* InGaSSe (space group P3m1): PBEsol+D3(BJ) V/N 23.6 Å^3/atom